Simulation summary

When KNaPH in P3m1 is calculated with MACE-MPA-0 (machine-learned potential), the bulk modulus B_0 is 20 GPa. We ran PET-MAD-S 1.6 (machine-learned potential) on GaVO4 in I-4 and found that its bulk modulus B_0 is 10 GPa. We ran PBEsol on NaZnBi in P63mc and found that its bulk modulus B_0 is 39 GPa. We ran MACE-MPA-0 (machine-learned potential) on Ga5N4Sb in Cm and found that its bulk modulus B_0 is 90 GPa. When SnGe5N8 in Pm is calculated with HSE06, the bulk modulus B_0 is 181 GPa. We ran rigid-ion Morse (force field) on SrCaO2 in P4/nmm (2 + 2 superlattice) and found that its bulk modulus B_0 is 92 GPa. When ScVB4 in P6/mmm is calculated with PET-OMAD-S (machine-learned potential), the bulk modulus B_0 is 216 GPa. We ran PBEsol on Ti2MoZn3 in P4/mmm and found that its bulk modulus B_0 is 144 GPa. We ran PBEsol on Al2CTe in P-4m2 and found that its bulk modulus B_0 is 93 GPa. When HfV3CN3 in Amm2 is calculated with PBEsol, the bulk modulus B_0 is 298 GPa. When Au2AgIn2Sn in P-4m2 is calculated with PBEsol, the bulk modulus B_0 is 81 GPa. When La2ZnGe in Fm-3m is calculated with HSE06, the bulk modulus B_0 is 58 GPa. We ran PBEsol on TiMoPtAl3 in Amm2 and found that its bulk modulus B_0 is 166 GPa. We ran PBEsol on Ca2AgInSe4 in I-42m and found that its bulk modulus B_0 is 42 GPa. We ran PET-OMAD-S (machine-learned potential) on CaInPd2 in P4/mmm and found that its bulk modulus B_0 is 92 GPa. When TiPt5 in Cmmm is calculated with PBEsol, the bulk modulus B_0 is 270 GPa. We ran PBEsol on Y2PdTe in R-3m and found that its bulk modulus B_0 is 69 GPa. We ran PET-OMat-S (machine-learned potential) on PtRh2Al4 in Cmmm and found that its bulk modulus B_0 is 157 GPa. When Ti2Cu2C in R-3m is calculated with MACE-MPA-0 (machine-learned potential), the bulk modulus B_0 is 132 GPa. When LaZrCo2Ge2 in P-3m1 is calculated with SevenNet-0 (machine-learned potential), the bulk modulus B_0 is 95 GPa. We ran PET-OMat-S (machine-learned potential) on PtTe5 in P2/m and found that its bulk modulus B_0 is 29 GPa. We ran PET-OMat-S (machine-learned potential) on Ru2O5 in C2/m and found that its bulk modulus B_0 is 113 GPa. We ran PBEsol on CsTlCu2Br4 in I222 and found that its bulk modulus B_0 is 9 GPa. When Rb2KTeH in P4/mmm is calculated with SG4, the bulk modulus B_0 is 15 GPa. We ran r2SCAN on Ga2SSe2 in Imm2 and found that its bulk modulus B_0 is 34 GPa. When Ge4Se2STe in Cmmm is calculated with SevenNet-l3i5 (machine-learned potential), the bulk modulus B_0 is 51 GPa. We ran rVV10 on SnZnSe2 in Pmmn and found that its bulk modulus B_0 is 29 GPa. When InSn3C3N in Pm is calculated with SevenNet-0 (machine-learned potential), the bulk modulus B_0 is 144 GPa. When BaPdP in P63/mmc is calculated with PET-OMAD-S (machine-learned potential), the bulk modulus B_0 is 72 GPa. When Cs4KRb3Te4 in P-43m is calculated with PBEsol, the bulk modulus B_0 is 12 GPa. We ran HSE06 on WTi2C2Si in P63/mmc and found that its bulk modulus B_0 is 230 GPa. We ran PET-OMAD-S+D3(BJ) (machine-learned potential) on Li2CaI4 in Cmmm and found that its bulk modulus B_0 is 22 GPa.